With r2SCAN+U, we obtain for CaMg30FeO32 in P4/mmm (remark: the magnetic order is undecided) a largest atomic moment of 3.37 μB, a magnetisation of 0.08 T and a lead of parallel spins over the best other order of 0.0 meV per magnetic atom.
Calculations on the (111) surface of GeW2O8 in P2/c with r2SCAN yield a surface energy of 0.46 J/m².
Calculations on Ga2BaSiSe6 in P1, No. 1 with perturbation theory (r2SCAN) yield an electronic permittivity, as AMSET was given it of 6.1.
With r2SCAN, we obtain for Zn2Mg4Li3 in P-3m1, No. 164 an energy of formation of -0.13 eV per atom.
Calculations on In2MgGe2 in P4/mbm, No. 127 with r2SCAN+rVV10 yield a volume of 22.2 Å³ per atom.
With r2SCAN, we obtain for Ni2CaGe2 in I4/mmm, No. 139 a mean absorption of a small sphere in water from 400 to 700 nm of 22.1 μm² per μm³.
Calculations on Au2BaGeS4 in I222, No. 23 with HSE06, with r2SCAN's spin-orbit correction yield a computed band gap in the photodiode of 1.49 eV.
Calculations on Al2InP3 in Cc, No. 9 with ensemble Monte Carlo (on r2SCAN's valleys corrected by HSE06) yield a fall of the electrons' velocity between the field of its maximum and twice that field of 11 %, a maximum drift velocity of electrons of 1.27 10⁷ cm/s, a field at which electrons reach 90% of their maximum velocity of 50 kV/cm, an electron mobility along the field by Monte Carlo of 600 cm²/(V s), a mean energy of electrons at 100 kV/cm of 0.197 eV and a mean velocity of electrons over their first 50 nm at 100 kV/cm of 1.43 10⁷ cm/s.
Calculations on PbNi2V2O8 in I41cd with r2SCAN+U yield a volume of 12.1 Å³ per atom.
Calculations on Sc5SiSe5 in C2/m with r2SCAN, from the optical spectrum yield a plasma energy of the free electrons of 2.83 eV.
With r2SCANh, we obtain for Li5NbO5 in C2/m an energy of formation of -2.46 eV per atom.
Calculations on the (010) Sc5AsSe4 surface in Immm, No. 71 with r2SCAN yield a work function of 3.12 eV.
With r2SCAN+rVV10, we obtain for Au2MgGeSe4 in I-4, No. 82 a density of 6.69 g/cm³, an energy above competing phases of 151 meV/atom and a cohesive energy of 3.40 eV/atom.
Calculations on Y2CS in P63/mmc with r2SCAN yield a density of 4.79 g/cm³ and a cohesive energy of 6.22 eV/atom.
Calculations on Mn3Ni2O8 in C2/m, No. 12 with r2SCAN+U yield an energy of formation of -1.67 eV per atom.
With r2SCAN, we obtain for Pd3MnTi4 in P4/mmm, No. 123 a bulk modulus of 165 GPa.